Calculations on Al-site Sc paired with a N-site vacancy in wurtzite aluminum nitride (P63mc, no. 186) (charge 0, spin 1/2, about Cs symmetry, nucleus: N with 4 Al at 1.87 to 1.89 Å, 3.62 Å from the atom with the most spin, mean of 2 alike) with r²SCAN on HSE06 geometries (remark: in a test radical the isotropic part was over 25% off the all-electron value) yield an isotropic ¹⁴N hyperfine coupling a of 22.1 MHz and an axial ¹⁴N hyperfine coupling b (A∥ = a + 2b) of 2.46 MHz.